CuC<sub>2</sub>N<sub>3</sub> (Cmcm, No. 63) | rev-vdW-DF2 | V/N: 13.4 Å^3/atom
CBr<sub>4</sub> (C2/c, No. 15), P = 8 GPa | HSE12s | calculated VBM–CBM gap: 3.56 eV
cubic In<sub>2</sub>Ge<sub>2</sub>O<sub>7</sub>, +1.5% equibiaxial strain in (111) | PBE0 | calculated VBM–CBM gap: 3.73 eV; vs lab value: unstrained In2Ge2O7 (C2/m): band gap = 4.43 eV
In<sub>2</sub>Sn<sub>3</sub>S<sub>3</sub>Te<sub>3</sub> (R3m, No. 160) | LDA (remark: doubtful: it includes the strain energy of another functional's geometry) | enthalpy of formation: -0.35 eV/atom